DFT results

Calculations on Ti5Mo4 (P-3m1) (+2.4% biaxial strain in the (10-10) plane) with EAM (force field) yield a strain energy of 16.10 meV atom⁻¹ and an average in-plane stress (σ<sub>xx</sub> + σ<sub>yy</sub>)/2 (tensile > 0) of 6.284 GPa.
With r2SCAN, we obtain for IrCr<sub>2</sub> (Cmcm, No. 63) ((001) in-plane biaxial strain of +3%) a strain energy of 26.01 meV atom⁻¹ and an average in-plane stress (σ<sub>xx</sub> + σ<sub>yy</sub>)/2 (tensile > 0) of 10.62 GPa.
With CHGNet 0.3.0 (machine-learned potential), we obtain for BiInNa<sub>2</sub>I<sub>6</sub> (R3, No. 146) ((0001) in-plane biaxial strain of -0.5%) a strain energy of 0.046 meV atom⁻¹ and an average in-plane stress (σ<sub>xx</sub> + σ<sub>yy</sub>)/2 (tensile > 0) of -0.033 GPa.
Calculations on ZrHf<sub>2</sub>O (Cc, No. 9) ((001) in-plane biaxial strain of -0.5%) with MACE-MPA-0 (machine-learned potential) yield a strain energy of 0.751 meV atom⁻¹ and an average in-plane stress (σ<sub>xx</sub> + σ<sub>yy</sub>)/2 (tensile > 0) of -1.372 GPa.
With PET-OMat-S (machine-learned potential), we obtain for ordered Hf<sub>0.5</sub>Ti<sub>0.5</sub>Ir<sub>2</sub>Zn (I-4m2, No. 119) (+1.6% biaxial (001) strain at constant perpendicular cell length) a strain energy of 10.24 meV atom⁻¹ and an average in-plane stress (σ<sub>xx</sub> + σ<sub>yy</sub>)/2 (tensile > 0) of 6.524 GPa.
With PET-MAD-S 1.6 (machine-learned potential), we obtain for ordered Mg<sub>0.4</sub>Cd<sub>0.2</sub>Zn<sub>0.4</sub>Se (I-4m2, No. 119) (+3.6% [100] uniaxial strain) a strain energy of 5.881 meV atom⁻¹ and a uniaxial stress (tension positive) of 2.077 GPa.
Calculations on ReO3-type WO<sub>3</sub> ([110]–[001] shear strain: +1.5%) with r2SCAN yield a strain energy of 0.722 meV atom⁻¹ and a shear component of the stress tensor of 1.103 GPa.
With MACE-MPA-0 (machine-learned potential), we obtain for GaBN<sub>2</sub> (P3m1, No. 156) ((0001) in-plane biaxial strain of -2%) a strain energy of 9.589 meV atom⁻¹ and an average in-plane stress (σ<sub>xx</sub> + σ<sub>yy</sub>)/2 (tensile > 0) of -9.138 GPa.
Calculations on TlSe-type InGaTe2 (I4/mcm) (+3% uniaxial strain along [100], other dimensions held) with r2SCAN yield a strain energy of 2.649 meV atom⁻¹ and a uniaxial stress (tension positive) of 0.955 GPa.
Calculations on InP ([001]–[110] shear strain: +4.5%) with Vashishta (force field) yield a strain energy of 5.894 meV atom⁻¹ and a shear component of the stress tensor of 1.654 GPa.
Calculations on ordered Pb<sub>2</sub>CdTe<sub>2.5</sub>Se<sub>0.5</sub> (C2/m, No. 12) ((001) in-plane biaxial strain of -2%) with PBE0 yield a strain energy of 5.229 meV atom⁻¹ and an average in-plane stress (σ<sub>xx</sub> + σ<sub>yy</sub>)/2 (tensile > 0) of -1.348 GPa.
With MACE-MPA-0 (machine-learned potential), we obtain for Ti2ZnGa3 (Cmmm) (-1% uniaxial strain along [100]) a strain energy of 0.612 meV atom⁻¹ and a uniaxial stress (tension positive) of -1.263 GPa.
With PBEsol, we obtain for Ga<sub>2</sub>CuAuLa (P4/nmm, No. 129) ((001) in-plane biaxial strain of +0.5%) (remark: doubtful) a strain energy of 0.432 meV atom⁻¹.
Calculations on Y<sub>4</sub>SeO<sub>2</sub> (R-3m, No. 166) ((11-20) in-plane biaxial strain of +1%) with PET-OMat-S (machine-learned potential) yield a strain energy of 2.013 meV atom⁻¹ and an average in-plane stress (σ<sub>xx</sub> + σ<sub>yy</sub>)/2 (tensile > 0) of 1.558 GPa.
With PET-MAD-S 1.6 (machine-learned potential), we obtain for Mo<sub>4</sub>Al<sub>2</sub>Nb<sub>3</sub> (P-3m1, No. 164) (ε = -4.5% along [1-100], all other strain components zero) a strain energy of 30.95 meV atom⁻¹ and a uniaxial stress (tension positive) of -14.29 GPa.
With r2SCAN, we obtain for Sr2Au10AlGa (P-4m2) (-1% uniaxial strain along [001]) (remark: doubtful) a strain energy of 0.917 meV atom⁻¹.